| crystal | space group | case | method | remark | substitution energy [eV] |
|---|---|---|---|---|---|
| CuHfP2 | P4/nmm, #129 | Zn(Cu), 1 in 8 | r²SCAN | - | 0.86 |
| Be2CuGaS4 | I-42m, #121 | Sn(Ga), 1 in 4 | PBEsol+D3 | doubtful: it includes the strain energy of another functional's geometry | 2.17 |
| Fe3O4 | Amm2 | Zr substituting for Fe (site 1 of 2), 1 in 18 | r²SCAN | doubtful | -5.95 |
| CoNi2AuN | P2/m | C substituting for N, 1 in 6 | PET-OMat-S (machine-learned potential) | - | 0.58 |
| Ga6MgZn | P4/mmm, #123 | Al(Ga) (next to 8 Ga, 2 Mg and 2 Zn), 1 in 24 | PET-OMAD-S (machine-learned potential) | - | 0.02 |
| NbSi3C4 | Pm | Ge substituting for C (site 1 of 8), 1 in 16 | LDA | doubtful: it includes the strain energy of another functional's geometry | 2.94 |
| Cu3In2Pd3 | Pmmm, #47 | Pb(In), 1 in 8 | r²SCAN | - | 1.15 |
| CSnTi3 | C2/m, #12 | Ta(Ti) (site 2 of 2), 1 in 18 | PET-MAD-S 1.6 (machine-learned potential) | doubtful | 0.74 |
| Ba2Al4Si3Ge | C222 | Sn substituting for Si (5-fold site), 1 in 9 | GGA-PBEsol | - | -0.10 |
| Cu2In2Sb | C2/m, #12 | Pt(Cu), 1 in 12 | HSE06 | - | -1.23 |
| FrScSe2 | P6_3/mmc, #194 | Rb(Fr), 1 in 8 | r²SCAN | - | -0.16 |
| Li2HfCl6 | - | Se substituting for Cl in a sheet, 1 in 24 | r2SCAN+D3(BJ) | doubtful: it includes the strain energy of another functional's geometry | 3.21 |
| Al5As2InSb4 | P3m1, #156 | Si(Sb) (site 3 of 4), 1 in 12 | r2SCAN-L | doubtful: it includes the strain energy of another functional's geometry | 0.97 |
| Sr2PbO4-type Cd2O4Sn | - | H(O) (4-fold site), 1 in 16 | r2SCAN+rVV10 | - | 4.51 |
| α-MoNiO4 | C2/m, #12 | Co(Mo) (site 2 of 2), 1 in 4 | r2SCAN+rVV10 | doubtful: it includes the strain energy of another functional's geometry | 6.94 |
| chalcopyrite As2CdSi | - | Tl(Cd), 1 in 8 | r²SCAN | - | 1.33 |